DFT results

Y3IrPtAgIn3 (space group No. 143), neutral native In interstitial, 27-atom cell, chemical potentials of the pure elements by r2SCAN meta-GGA -> defect formation energy 2.2 eV